With r²SCAN, we obtain for Mg2W3O8 (P63mc) (remark: doubtful: the cells may differ in a second way, such as a distortion that only some of them made, so their differences needn't come from the stated change) a crystallographic density Dx of 8.081 g cm⁻³, a mean distance to the closest neighbouring atom of 1.973 Å, a lattice parameter along the a axis of 5.762 Å, a cell length c of 10.40 Å and an average of the 6 shortest interatomic distances from the W site of 2.040 Å.
With HSE06, we obtain for rhombohedral Y2In2AlN5 (R-3m, No. 166) a crystallographic density Dx of 6.747 g cm⁻³, a mean distance to the closest neighbouring atom of 2.296 Å, a lattice parameter along the a axis of 3.299 Å, a cell length c of 39.51 Å and an average of the 6 shortest interatomic distances from the Y site of 2.364 Å.
With r²SCAN, we obtain for InGaAlBSb4 (I-4) a crystallographic density Dx of 5.386 g cm⁻³, a mean distance to the closest neighbouring atom of 2.475 Å, a lattice parameter along the a axis of 6.039 Å, a cell length c of 11.99 Å and an average distance from the Sb site to the atoms in its nearest-neighbour shell of 2.330 Å.
Calculations on hexagonal niobium diboride (P63/mmc, No. 194) with r²SCAN yield a crystallographic density Dx of 6.422 g cm⁻³, a mean distance to the closest neighbouring atom of 1.961 Å, a lattice parameter along the a axis of 3.055 Å, a cell length c of 14.66 Å and an average of the 10 shortest interatomic distances from the Nb site of 2.424 Å. In experiments on NbB2 (hexagonal, P6/mmm), the density is 6.97 g/cm³.
With HSE06, we obtain for monoclinic In2AlGaP2Sb2 (Pm, No. 6) a crystallographic density Dx of 4.833 g cm⁻³, a mean distance to the closest neighbouring atom of 2.518 Å, a lattice parameter along the a axis of 6.020 Å, a unit cell dimension b of 4.240 Å, a cell length c of 8.504 Å and a conventional unit cell angle β of 90.01 degrees.
With r²SCAN, we obtain for tetragonal AuAg2Zn (P4/mmm, No. 123) a crystallographic density Dx of 12.01 g cm⁻³, a mean distance to the closest neighbouring atom of 2.804 Å, a lattice parameter along the a axis of 3.966 Å, a cell length c of 4.202 Å and an average of the 12 shortest interatomic distances from the Ag site of 2.861 Å.
With r²SCAN, we obtain for tetragonal CuAg3Zn4 (P4/mmm, No. 123) a crystallographic density Dx of 9.135 g cm⁻³, a mean distance to the closest neighbouring atom of 2.658 Å, a lattice parameter along the a axis of 2.980 Å and an average of the 12 shortest interatomic distances from the Cu site of 2.680 Å.
Calculations on RhB (Immm) with r²SCAN yield a crystallographic density Dx of 8.825 g cm⁻³, a mean distance to the closest neighbouring atom of 1.955 Å, a lattice parameter along the a axis of 3.146 Å, a unit cell dimension b of 4.956 Å, a cell length c of 5.490 Å and an average of the 6 shortest interatomic distances from the Rh site of 2.206 Å.
Calculations on Li3Ag2AuF6 (C2/m) with r²SCAN yield a crystallographic density Dx of 6.364 g cm⁻³, a mean distance to the closest neighbouring atom of 1.996 Å, a lattice parameter along the a axis of 5.136 Å, a unit cell dimension b of 8.909 Å, a cell length c of 6.464 Å and a conventional unit cell angle β of 105.0 degrees.
With r²SCAN, we obtain for TiVMoPt (F-43m) a crystallographic density Dx of 10.98 g cm⁻³, a mean distance to the closest neighbouring atom of 2.675 Å, a lattice parameter along the a axis of 6.178 Å and an average of the 8 shortest interatomic distances from the Pt site of 2.675 Å.
Calculations on orthorhombic Cd3MgO4 (Pmmm, No. 47) with HSE06 yield a crystallographic density Dx of 7.167 g cm⁻³, a mean distance to the closest neighbouring atom of 2.256 Å, a lattice parameter along the a axis of 3.242 Å, a unit cell dimension b of 4.627 Å, a cell length c of 6.572 Å and an average of the 6 shortest interatomic distances from the Cd site of 2.338 Å.
Calculations on triclinic SrInF5 (P-1, No. 2) with PBEsol yield a crystallographic density Dx of 4.477 g cm⁻³, a mean distance to the closest neighbouring atom of 2.153 Å, a lattice parameter along the a axis of 3.440 Å, a unit cell dimension b of 4.528 Å, a cell length c of 7.608 Å and an average of the 4 shortest interatomic distances from the In site of 2.091 Å.